DFT results

Fe11Co5 (P4/mmm)
functional: DFT (r2SCAN)
Fe 3d projected DOS at the Fermi level (states/eV per Fe atom): 0.33
Co 3d projected DOS at the Fermi level (states/eV per Co atom): 0.30